Computed values

At the r²SCAN level, O at the Mo(110)/TiN(001) coincidence interface (one solute atom per 0.84 nm², matched at 12:10 surface cells, rotated by 26.2°, TiN strained by -1.9% and -4.1%) (remark: not checked against measurements; an idealized interface, with no sites tried inside the TiN; the fracture surfaces are metastable) shows a free-surface segregation energy from an interstitial site in bulk Mo (negative if bound), solute on the Mo fracture surface of -4.43 eV.

According to r²SCAN, N at the Σ7 (321)[-111] STGB of bcc Mo (one solute atom per 0.93 nm²) (remark: not checked against measurements) has a free-surface segregation energy from an interstitial site in bulk Mo (negative if bound), solute left where the cleavage finds it of -2.18 eV.

According to r²SCAN, H at the Mo/SiO2 coincidence phase boundary, (110) plane of Mo against the O-terminated (0001) plane of α-quartz SiO2 (one solute atom per 1.19 nm², matched at 17:6 surface cells, rotated by 4.7°, SiO2 strained by -0.9% and -4.3%) (remark: not checked against measurements; an idealized interface, with no sites tried inside the SiO2; the partner has distorted; the conductor would break within itself first; the fracture surfaces are metastable; the bare oxygen-rich face may have a lower form) has a free-surface segregation energy from an interstitial site in bulk Mo (negative if bound), solute on the Mo fracture surface of -1.53 eV.

At the r²SCAN level, C at the coincidence interface of Mo(110) with N-terminated WC-type TaN(0001) (one solute atom per 1.05 nm², matched at 15:14 surface cells, rotated by 0.4°, TaN strained by 1.4% and -0.7%) (remark: not checked against measurements; an idealized interface, with no sites tried inside the TaN; the fracture surfaces are metastable) shows a free-surface segregation energy from an interstitial site in bulk Mo (negative if bound), solute on the Mo fracture surface of -1.99 eV.

According to r²SCAN, B at the coincidence-site interface formed by Mo(110) and 3C-SiC(111) with Si termination (one solute atom per 0.84 nm², matched at 6:5 surface cells, rotated by 19.5°, SiC strained by 2.3% and 0.2%) (remark: not checked against measurements; an idealized interface, with no sites tried inside the SiC; includes a transfer of charge that parted faces wouldn't have) has an E_seg^FS, interstitial solute from bulk Mo to the SiC fracture surface (negative = bound) of -2.35 eV.